PBEsol predicts that manganese carbonate [P2/c, No. 13] (remark: not the ground state) has a total magnetic moment per atom of 1.00 Bohr magnetons per atom.

PBEsol predicts that the (10-10) surface of Hf2AsP [R-3m] (6.4 Å film) has a ⟨dNN⟩ of 2.518 Å, a slab thickness d between the centres of the outermost atoms of 6.179 Å and a shortest interatomic distance d_min of 2.413 Å.

PBEsol predicts that Ag2CdSnS2Se2 [Fmm2, No. 42] has a Hill shear modulus of 14.51 GPa, a modulus of elasticity (Hill average) of 40.15 GPa and a polycrystalline Poisson's ratio ν (Hill average) of 0.383.

r2SCAN+SOC predicts that ZrNb2N [P4/nmm] has a DOS within ~0.2 eV of EF of 0.675 states/eV per atom.

HSEsol predicts that neutral antisite Se on the Mn sublattice (7-fold site) in manganese selenide [R-3m, No. 166] (24 atoms per supercell) (remark: not the ground state) has a total spin moment ms of the cell of 50.91 Bohr magnetons and a maximum atom-resolved spin moment of 4.553 Bohr magnetons.

HISS gives a Mg3Ga(111) slab [Pm-3m, No. 221] (film thickness 12.4 Å) a computed energy gap of 0.00 eV.

r2SCAN+SOC gives a MgGa2(0001) slab [P63/mmc, No. 194] (film thickness 10.2 Å) a work function Φ of 4.57 eV.

r2SCAN+rVV10 predicts that Mn replacing Cu in HfPt6Cu [P4/mmm, No. 123] (substitution level 1/4) has a DOS within ~0.4 eV of EF of 0.712 states/eV per atom, a spin polarisation in the vicinity of the Fermi level of 3.09 % and a maximum atom-resolved spin moment of 4.207 Bohr magnetons.

PET-OMat-S (machine-learned potential) gives a VCr2(010) slab [Cmcm, No. 63] (film thickness 12.2 Å) a surface energy of 2.98 J/m2.

r²SCAN predicts that CaAuBi2 [I4/mmm, No. 139] (remark: without LO-TO splitting) has a highest-frequency Γ mode without LO–TO splitting of 166 1/cm.

PBEsol predicts that Gd2ZrO5 [Cmcm] has an atomic volume of 15.9 Å³ per atom.

PBEsol+U predicts that Re replacing Ni in barium nickelate [P63mc, No. 186] (substitution level 1/6) has a total spin moment ms of the cell of 3.001 Bohr magnetons and a maximum atom-resolved spin moment of 1.578 Bohr magnetons.

r²SCAN predicts that Fe replacing Nb in A15 Nb3In (substitution level 1/24) has a lattice parameter a of 5.293 Å, a ⟨dNN⟩ (dopant site, 14-fold coordination) of 3.068 Å and a change in average atomic volume of -0.765 %.

PBEsol gives Ti2NbAl3 [Cmmm] a frequency of the lowest Γ-point optical mode (negative values denote imaginary frequencies) of 216.2 1/cm.

HSE06 gives ordered AgSe0.5S1.5 [Cc, No. 9] a ρ_calc of 4.657 g/cm^3, a ⟨dNN⟩ of 2.301 Å, a lattice parameter a of 6.613 Å, a lattice parameter b of 11.40 Å, a c-axis length of 7.967 Å and a ∠(a, c) of the conventional cell of 111.9 °.

r2SCAN+rVV10 gives Mg4Rh2Ag3 [P-3m1] a DOS within ~0.2 eV of EF of 0.302 states/eV per atom.

PBEsol gives Si substituting for C (next to 1 H) in ZnC4H2O4 [C2/c] (1 in 16) a substitution energy of 1.61 eV.

MACE-MPA-0 (machine-learned potential) gives an Al5Si(10-10) slab [P-62m, No. 189] (film thickness 8.4 Å) a surface energy of 0.84 J/m2.

r²SCAN gives a neutral interstitial C atom in Ca2Zn3Ga4Sn [P-4m2, No. 115] (30 atoms per supercell) a DOS within ~0.4 eV of EF of 0.263 states/eV per atom.

PET-OMat-S (machine-learned potential) predicts that a neutral Al-on-Ru antisite (next to 8 Al, 1 Ni and 5 Ru) in Ru2NiAl2 [I4mm] (25-atom cell, from the pure elements) has a formation energy E_f of 0.52 eV.

r²SCAN gives the neutral P vacancy (site 5 of 5) in In7P5Sb2 [R3m, No. 160] (42 atoms per supercell) an average outward relaxation of the first-neighbor shell around the defect of -0.359 Å and a maximum host-atom displacement of 1.205 Å.

r²SCAN predicts that Zn replacing Ge in nickel germanate [Fd-3m, No. 227] (substitution level 1/4) has a total spin moment ms of the cell of 14 Bohr magnetons and a maximum atom-resolved spin moment of 1.616 Bohr magnetons.

PBEsol predicts that Co2ZnGe [P4/mmm, No. 123] has a DOS within ~0.2 eV of EF of 0.610 states/eV per atom, an average vF of 2.609 10⁵ m/s, a Hill shear modulus of 66.37 GPa, a modulus of elasticity (Hill average) of 178.7 GPa, an elastic stiffness c11 of 240.1 GPa and an elastic stiffness c12 of 189.8 GPa.

rVV10 gives Br replacing Se (site 2 of 2) in 4Hb-tantalum diselenide [P63/mmc, No. 194] (substitution level 1/32) (remark: doubtful: the cell isn't fully relaxed) a substitution energy of -0.59 eV.

rVV10 predicts that a sheet of titanium ditelluride [P63mc, No. 186] (4L) has a DOS within ~0.2 eV of EF of 0.519 states/eV per atom.

r2SCAN+rVV10 predicts that the (10-11) surface of Cr2Pd2C [R-3m] (4.8 Å film) has a computed energy gap of 0.00 eV.

HISS gives a sheet of ordered W0.5Mo0.5STe [P2/m, No. 10] (3L) a computed energy gap of 0.93 eV.

PBEsol gives a neutral Te interstitial in Sr4CaTe5 [I4/mmm] (30-atom cell) a computed largest gap near EF of 1.026 eV and a computed E_LUMO − E_HOMO of 1.026 eV.

PBEsol predicts that Co3In2O8 [C2/m] (remark: without LO-TO splitting) has a highest-frequency Γ mode without LO–TO splitting of 675 1/cm.

r²SCAN gives YZr5Zn6 [Immm, No. 71] a lattice parameter a of 4.748 Å, a lattice parameter b of 6.718 Å and a c-axis length of 14.25 Å.

r²SCAN gives B replacing Si in stannite Cu2ZnSiTe4 (substitution level 1/4) a lattice parameter a of 5.919 Å, a c-axis length of 11.84 Å, a ⟨dNN⟩ (dopant site, 4-fold coordination) of 2.328 Å and a change in average atomic volume of -2.480 %.

PET-OMat-S (machine-learned potential) predicts that Mo substituting for V in ZrVRh6 [P4/mmm] (1 in 4) has a substitution energy of 0.47 eV.